Calculations on ordered MoTe1.5Se0.5 (P21/m) with r2SCAN+rVV10 yield a V/N of 24.5 A^3/atom.
Calculations on LiB2C2 (R-3m) with r2SCAN+D4 yield a V/N of 8.3 A^3/atom.